Formula & Space group & Functional & Mean atomic volume [Å3/atom] \\
\hline
YCoGaGe2 & I4mm & r²SCAN & 17 \\